With PBEsol ΔSCF on HSE06 geometries, we obtain for a Si atom (bonded to 3 O at 1.62 to 1.63 Å and 1 Si at 2.35 Å; 1.3 Å from the defect's centre; 5.1 Å into the amorphous SiO2 from the interface) at an O vacancy (charge 0; 4.4 Å into the amorphous SiO2 from the interface) in a stack of SiO<sub>2</sub> on (11-20) 4H-SiC (remark: atoms' shifts narrowly missed their lab check; one small model of the interface; the frozen core made Si's shifts 12% too large in test molecules) a Si 2p BE shift vs. the same atom without the defect of -0.45 eV, a ΔE<sub>B</sub>^initial(Si 2p) vs. the same atom without the defect of -0.04 eV and a final-state contribution to the Si 2p core-level shift relative to the same atom without the defect of -0.41 eV. Calculations on a Si atom (bonded to 1 S at 2.15 Å and 3 Si at 2.30 to 2.36 Å; bonded to the added S; 0.9 Å into the Si from the interface) at a Si dangling bond (backed by three Si, a centre of the Pb family) with added SH (charge 0; 0.3 Å into the amorphous SiO2 from the interface) in a stack of Si(001)–SiO<sub>2</sub> interface model 3 with PBEsol ΔSCF on HSE06 geometries (remark: atoms' shifts narrowly missed their lab check; one small model of the interface; the frozen core made Si's shifts 12% too large in test molecules) yield a Si 2p core-level shift relative to the mean binding energy inside defect-free Si of 0.28 eV, an initial-state Si 2p CLS vs. the mean line of the defect-free Si interior of 0.04 eV and a Si 2p XPS shift, screening part (ref. average peak position inside defect-free silicon) of 0.24 eV.